DFT results

Tl4ScOsO4F4 (Cmmm) by HSE06 -> calculated least direct gap 2.23 eV
AuAlWO6 (C2/m) by r2SCAN+rVV10 -> calculated least direct gap 1.24 eV